Calculated properties

DFT-r2SCAN run on Ag1 Pd2 Sr2 (space group C2/c) finished: energy width ΔE of the hyperbolic window = 0.00 eV, interband ε_2 averaged over 800–2500 nm = 25
r2SCAN+rVV10 run on Ba1 Ca1 Sb1 (space group P4/nmm) finished: size of the spin moment per barium atom with spin-orbit interaction included = 0.15 μB, size of the spin moment per calcium atom with spin-orbit interaction included = 0.20 μB, total spin magnetic moment with spin-orbit coupling = 0.97 μB per formula unit